Relaxed structures from a DFT study of the step BH3(g) → BH2* + H* (at neighbouring atoms of two dimers in one row (bare Si and bare Si)) on otherwise H-covered Si(001)-2×1

They can include metastable forms, forms that only their symmetry keeps from distorting, and reference structures, such as a clean host or a free molecule. Many lattices were held, and may come from another functional. Learned potentials proposed many of the starting structures, and made any amorphous part.

A slab (1 B, 49 H and 112 Si atoms), relaxed in r2SCAN+rVV10 with the first 64 atoms held:
162
Lattice="15.3748 0 0 0 15.3748 0 0 0 21" pbc="T T F"
H 1.922 0.789 4.75
H 5.766 0.789 4.75
H 9.609 0.789 4.75
H 13.453 0.789 4.75
H 1.922 3.055 4.75
H 5.766 3.055 4.75
H 9.609 3.055 4.75
H 13.453 3.055 4.75
H 1.922 4.633 4.75
H 5.766 4.633 4.75
H 9.609 4.633 4.75
H 13.453 4.633 4.75
H 1.922 6.899 4.75
H 5.766 6.899 4.75
H 9.609 6.899 4.75
H 13.453 6.899 4.75
H 1.922 8.476 4.75
H 5.766 8.476 4.75
H 9.609 8.476 4.75
H 13.453 8.476 4.75
H 1.922 10.742 4.75
H 5.766 10.742 4.75
H 9.609 10.742 4.75
H 13.453 10.742 4.75
H 1.922 12.32 4.75
H 5.766 12.32 4.75
H 9.609 12.32 4.75
H 13.453 12.32 4.75
H 1.922 14.586 4.75
H 5.766 14.586 4.75
H 9.609 14.586 4.75
H 13.453 14.586 4.75
Si 1.922 1.922 5.718
Si 5.766 1.922 5.718
Si 9.609 1.922 5.718
Si 13.453 1.922 5.718
Si 1.922 5.766 5.718
Si 5.766 5.766 5.718
Si 9.609 5.766 5.718
Si 13.453 5.766 5.718
Si 1.922 9.609 5.718
Si 5.766 9.609 5.718
Si 9.609 9.609 5.718
Si 13.453 9.609 5.718
Si 1.922 13.453 5.718
Si 5.766 13.453 5.718
Si 9.609 13.453 5.718
Si 13.453 13.453 5.718
Si 0 1.922 7.077
Si 3.844 1.922 7.077
Si 7.687 1.922 7.077
Si 11.531 1.922 7.077
Si 0 5.766 7.077
Si 3.844 5.766 7.077
Si 7.687 5.766 7.077
Si 11.531 5.766 7.077
Si 0 9.609 7.077
Si 3.844 9.609 7.077
Si 7.687 9.609 7.077
Si 11.531 9.609 7.077
Si 0 13.453 7.077
Si 3.844 13.453 7.077
Si 7.687 13.453 7.077
Si 11.531 13.453 7.077
Si 3.877 0 8.431
Si 7.656 0 8.431
Si 11.57 0.002 8.426
Si 15.346 0.001 8.43
Si 3.875 3.843 8.43
Si 7.655 3.843 8.43
Si 11.569 3.842 8.427
Si 15.343 3.844 8.432
Si 3.876 7.688 8.433
Si 7.655 7.689 8.436
Si 11.556 7.693 8.439
Si 15.341 7.688 8.432
Si 3.875 11.53 8.432
Si 7.654 11.53 8.435
Si 11.558 11.526 8.438
Si 15.341 11.53 8.433
Si 1.924 0 9.704
Si 9.617 0.007 9.693
Si 1.922 3.844 9.704
Si 9.615 3.841 9.693
Si 1.921 7.688 9.704
Si 9.601 7.705 9.724
Si 1.921 11.53 9.705
Si 9.603 11.523 9.719
Si 5.765 0 9.869
Si 13.458 0.003 9.866
Si 5.763 3.841 9.867
Si 13.455 3.844 9.871
Si 5.765 7.69 9.875
Si 13.451 7.687 9.871
Si 5.764 11.524 9.873
Si 13.452 11.529 9.873
Si 1.923 1.922 11.018
Si 9.612 1.924 11.012
Si 1.923 5.766 11.018
Si 9.619 5.76 11.001
Si 1.922 9.609 11.02
Si 1.924 13.453 11.018
Si 9.621 13.462 11
Si 9.595 9.62 11.074
Si 5.765 1.921 11.27
Si 13.456 1.922 11.27
Si 5.761 5.761 11.263
Si 13.455 5.765 11.271
Si 5.763 9.609 11.286
Si 13.453 9.605 11.274
Si 5.753 13.449 11.263
Si 13.461 13.458 11.263
Si 0.111 1.922 12.51
Si 3.734 1.922 12.51
Si 7.799 1.919 12.503
Si 11.423 1.924 12.505
Si 7.802 5.742 12.473
Si 0.111 5.766 12.51
Si 3.735 5.766 12.512
Si 11.423 5.763 12.505
Si 0.109 9.608 12.511
Si 3.731 9.611 12.518
Si 11.43 9.606 12.53
Si 0.111 13.454 12.507
Si 3.732 13.451 12.517
Si 7.798 13.468 12.465
Si 11.433 13.465 12.496
Si 7.763 9.599 12.58
Si 0.718 0 13.728
Si 3.126 0.001 13.73
Si 10.814 0.003 13.722
Si 0.719 3.844 13.728
Si 3.126 3.844 13.729
Si 8.406 3.839 13.718
Si 10.813 3.843 13.724
Si 8.401 7.629 13.73
Si 0.719 7.687 13.73
Si 3.127 7.687 13.732
Si 10.811 7.676 13.735
Si 0.712 11.532 13.727
Si 3.118 11.531 13.736
Si 10.86 11.549 13.733
Si 8.407 15.371 13.715
Si 8.473 11.649 13.763
H 6.156 10.64 14.763
B 7.347 10.552 14.87
H 0.182 -0.001 15.121
H 3.66 0.003 15.124
H 11.346 -0.001 15.116
H 0.184 3.843 15.121
H 3.661 3.843 15.122
H 11.347 3.844 15.118
H 7.864 3.853 15.108
H 7.878 7.491 15.115
H 0.182 7.685 15.122
H 3.66 7.685 15.126
H 11.34 7.66 15.13
H 0.172 11.534 15.118
H 3.636 11.536 15.134
H 11.41 11.567 15.12
H 7.866 15.357 15.106
H 7.825 9.784 15.644

A slab (1 B, 49 H and 112 Si atoms), relaxed in rev-vdW-DF2 with the first 64 atoms held:
162
Lattice="15.3748 0 0 0 15.3748 0 0 0 21" pbc="T T F"
H 1.922 0.789 4.75
H 5.766 0.789 4.75
H 9.609 0.789 4.75
H 13.453 0.789 4.75
H 1.922 3.055 4.75
H 5.766 3.055 4.75
H 9.609 3.055 4.75
H 13.453 3.055 4.75
H 1.922 4.633 4.75
H 5.766 4.633 4.75
H 9.609 4.633 4.75
H 13.453 4.633 4.75
H 1.922 6.899 4.75
H 5.766 6.899 4.75
H 9.609 6.899 4.75
H 13.453 6.899 4.75
H 1.922 8.476 4.75
H 5.766 8.476 4.75
H 9.609 8.476 4.75
H 13.453 8.476 4.75
H 1.922 10.742 4.75
H 5.766 10.742 4.75
H 9.609 10.742 4.75
H 13.453 10.742 4.75
H 1.922 12.32 4.75
H 5.766 12.32 4.75
H 9.609 12.32 4.75
H 13.453 12.32 4.75
H 1.922 14.586 4.75
H 5.766 14.586 4.75
H 9.609 14.586 4.75
H 13.453 14.586 4.75
Si 1.922 1.922 5.718
Si 5.766 1.922 5.718
Si 9.609 1.922 5.718
Si 13.453 1.922 5.718
Si 1.922 5.766 5.718
Si 5.766 5.766 5.718
Si 9.609 5.766 5.718
Si 13.453 5.766 5.718
Si 1.922 9.609 5.718
Si 5.766 9.609 5.718
Si 9.609 9.609 5.718
Si 13.453 9.609 5.718
Si 1.922 13.453 5.718
Si 5.766 13.453 5.718
Si 9.609 13.453 5.718
Si 13.453 13.453 5.718
Si 0 1.922 7.077
Si 3.844 1.922 7.077
Si 7.687 1.922 7.077
Si 11.531 1.922 7.077
Si 0 5.766 7.077
Si 3.844 5.766 7.077
Si 7.687 5.766 7.077
Si 11.531 5.766 7.077
Si 0 9.609 7.077
Si 3.844 9.609 7.077
Si 7.687 9.609 7.077
Si 11.531 9.609 7.077
Si 0 13.453 7.077
Si 3.844 13.453 7.077
Si 7.687 13.453 7.077
Si 11.531 13.453 7.077
Si 3.877 0 8.442
Si 7.656 0 8.443
Si 11.571 0.002 8.438
Si 15.348 0.001 8.442
Si 3.875 3.842 8.441
Si 7.655 3.843 8.442
Si 11.571 3.842 8.439
Si 15.345 3.844 8.444
Si 3.875 7.688 8.445
Si 7.654 7.69 8.448
Si 15.34 7.688 8.444
Si 3.874 11.529 8.444
Si 7.654 11.53 8.447
Si 15.341 11.53 8.445
Si 11.554 7.693 8.452
Si 11.557 11.526 8.45
Si 1.925 -0.001 9.729
Si 9.618 0.008 9.714
Si 1.923 3.844 9.729
Si 9.616 3.841 9.714
Si 1.92 7.688 9.73
Si 1.921 11.53 9.73
Si 9.602 11.523 9.743
Si 9.599 7.708 9.751
Si 5.765 -0.002 9.889
Si 13.459 0.004 9.886
Si 5.763 3.839 9.886
Si 13.457 3.843 9.892
Si 5.764 7.691 9.895
Si 13.45 7.686 9.892
Si 5.763 11.522 9.893
Si 13.451 11.528 9.894
Si 9.614 1.924 11.045
Si 9.621 5.76 11.034
Si 9.625 13.465 11.034
Si 1.924 1.922 11.053
Si 1.924 5.766 11.054
Si 1.922 9.609 11.056
Si 9.592 9.624 11.115
Si 1.925 13.452 11.054
Si 5.765 1.92 11.298
Si 13.457 1.922 11.3
Si 5.76 5.76 11.29
Si 13.456 5.764 11.301
Si 5.764 9.608 11.316
Si 13.453 9.604 11.304
Si 5.751 13.447 11.292
Si 13.463 13.458 11.291
Si 7.797 1.917 12.543
Si 11.426 1.924 12.547
Si 7.8 5.739 12.51
Si 11.426 5.762 12.547
Si 7.797 13.467 12.501
Si 11.44 13.465 12.538
Si 0.109 1.922 12.553
Si 3.739 1.921 12.553
Si 0.109 5.766 12.553
Si 3.739 5.766 12.554
Si 0.106 9.607 12.554
Si 3.734 9.611 12.561
Si 7.756 9.6 12.631
Si 11.433 9.606 12.574
Si 3.735 13.449 12.561
Si 0.108 13.455 12.55
Si 0.715 0 13.782
Si 3.132 0.001 13.785
Si 10.819 0.003 13.775
Si 0.716 3.844 13.783
Si 3.133 3.844 13.783
Si 8.401 3.838 13.77
Si 10.817 3.843 13.778
Si 8.396 7.623 13.783
Si 0.716 7.686 13.785
Si 3.133 7.687 13.788
Si 10.814 7.675 13.789
Si 0.705 11.532 13.781
Si 3.12 11.53 13.792
Si 10.869 11.55 13.788
Si 8.475 11.664 13.83
Si 8.403 15.369 13.767
H 6.132 10.633 14.767
B 7.329 10.53 14.888
H 0.167 -0.001 15.184
H 3.676 0.003 15.188
H 11.362 -0.001 15.18
H 0.169 3.842 15.185
H 3.678 3.843 15.186
H 11.361 3.843 15.181
H 7.846 3.854 15.169
H 7.866 7.471 15.177
H 0.167 7.684 15.187
H 3.679 7.685 15.19
H 11.354 7.659 15.194
H 0.153 11.534 15.181
H 3.649 11.536 15.199
H 11.433 11.569 15.184
H 7.849 15.353 15.167
H 7.798 9.756 15.674

A slab (1 B, 49 H and 112 Si atoms), relaxed in PBEsol with the first 64 atoms held:
162
Lattice="15.3748 0 0 0 15.3748 0 0 0 21" pbc="T T F"
H 1.922 0.789 4.75
H 5.766 0.789 4.75
H 9.609 0.789 4.75
H 13.453 0.789 4.75
H 1.922 3.055 4.75
H 5.766 3.055 4.75
H 9.609 3.055 4.75
H 13.453 3.055 4.75
H 1.922 4.633 4.75
H 5.766 4.633 4.75
H 9.609 4.633 4.75
H 13.453 4.633 4.75
H 1.922 6.899 4.75
H 5.766 6.899 4.75
H 9.609 6.899 4.75
H 13.453 6.899 4.75
H 1.922 8.476 4.75
H 5.766 8.476 4.75
H 9.609 8.476 4.75
H 13.453 8.476 4.75
H 1.922 10.742 4.75
H 5.766 10.742 4.75
H 9.609 10.742 4.75
H 13.453 10.742 4.75
H 1.922 12.32 4.75
H 5.766 12.32 4.75
H 9.609 12.32 4.75
H 13.453 12.32 4.75
H 1.922 14.586 4.75
H 5.766 14.586 4.75
H 9.609 14.586 4.75
H 13.453 14.586 4.75
Si 1.922 1.922 5.718
Si 5.766 1.922 5.718
Si 9.609 1.922 5.718
Si 13.453 1.922 5.718
Si 1.922 5.766 5.718
Si 5.766 5.766 5.718
Si 9.609 5.766 5.718
Si 13.453 5.766 5.718
Si 1.922 9.609 5.718
Si 5.766 9.609 5.718
Si 9.609 9.609 5.718
Si 13.453 9.609 5.718
Si 1.922 13.453 5.718
Si 5.766 13.453 5.718
Si 9.609 13.453 5.718
Si 13.453 13.453 5.718
Si 0 1.922 7.077
Si 3.844 1.922 7.077
Si 7.687 1.922 7.077
Si 11.531 1.922 7.077
Si 0 5.766 7.077
Si 3.844 5.766 7.077
Si 7.687 5.766 7.077
Si 11.531 5.766 7.077
Si 0 9.609 7.077
Si 3.844 9.609 7.077
Si 7.687 9.609 7.077
Si 11.531 9.609 7.077
Si 0 13.453 7.077
Si 3.844 13.453 7.077
Si 7.687 13.453 7.077
Si 11.531 13.453 7.077
Si 3.879 0 8.43
Si 7.655 0 8.43
Si 11.577 0.003 8.424
Si 15.347 0.001 8.429
Si 3.876 3.842 8.429
Si 7.653 3.843 8.429
Si 11.574 3.841 8.426
Si 15.342 3.843 8.431
Si 3.875 7.688 8.432
Si 7.654 7.69 8.437
Si 11.548 7.696 8.445
Si 15.337 7.688 8.433
Si 3.876 11.529 8.432
Si 7.653 11.53 8.435
Si 11.557 11.524 8.44
Si 15.339 11.53 8.433
Si 1.926 -0.001 9.704
Si 9.621 0.012 9.686
Si 1.923 3.844 9.703
Si 9.617 3.842 9.687
Si 1.919 7.688 9.704
Si 9.592 7.722 9.74
Si 1.921 11.529 9.705
Si 9.601 11.52 9.724
Si 13.462 0.005 9.866
Si 5.762 3.837 9.866
Si 13.456 3.844 9.872
Si 5.762 7.686 9.871
Si 13.448 7.687 9.872
Si 5.763 11.519 9.872
Si 13.451 11.527 9.875
Si 5.766 15.373 9.869
Si 1.924 1.921 11.018
Si 9.614 1.926 11.011
Si 1.923 5.765 11.019
Si 9.621 5.761 10.997
Si 1.921 9.608 11.022
Si 1.927 13.452 11.02
Si 9.634 13.468 10.992
Si 9.576 9.636 11.111
Si 5.765 1.918 11.269
Si 13.458 1.923 11.269
Si 5.758 5.757 11.259
Si 13.456 5.765 11.27
Si 5.76 9.602 11.279
Si 13.453 9.605 11.277
Si 5.751 13.446 11.258
Si 13.469 13.459 11.258
Si 7.804 13.466 12.444
Si 0.111 1.922 12.509
Si 3.737 1.921 12.509
Si 7.799 1.909 12.499
Si 11.426 1.926 12.502
Si 7.801 5.722 12.461
Si 0.11 5.765 12.509
Si 3.736 5.765 12.51
Si 11.423 5.764 12.501
Si 0.108 9.608 12.512
Si 3.732 9.609 12.515
Si 11.432 9.609 12.538
Si 3.735 13.449 12.517
Si 0.114 13.453 12.508
Si 11.445 13.472 12.488
Si 7.729 9.579 12.613
Si 0.724 0 13.723
Si 3.124 0 13.725
Si 10.816 0.004 13.714
Si 0.723 3.843 13.723
Si 3.124 3.843 13.723
Si 8.411 3.827 13.712
Si 10.809 3.844 13.718
Si 8.401 7.6 13.724
Si 0.723 7.686 13.726
Si 3.123 7.686 13.728
Si 10.805 7.674 13.731
Si 0.721 11.531 13.725
Si 3.121 11.528 13.732
Si 10.873 11.563 13.73
Si 8.417 15.36 13.705
Si 8.495 11.689 13.785
H 6.167 10.55 14.607
B 7.371 10.428 14.692
H 0.19 -0.001 15.131
H 3.657 0.003 15.134
H 11.346 -0.001 15.124
H 0.19 3.842 15.132
H 3.657 3.843 15.132
H 7.867 3.848 15.116
H 11.342 3.844 15.127
H 7.882 7.444 15.123
H 0.188 7.683 15.134
H 3.656 7.684 15.136
H 11.33 7.651 15.142
H 0.181 11.535 15.131
H 3.648 11.531 15.142
H 11.425 11.59 15.131
H 7.874 15.342 15.11
H 7.86 9.681 15.497
